Calculated properties

Task: estimate the DFT-r2SCAN result for Ba5Sb3P in Cmc21.
Answer: volume 39.7 Å³ per atom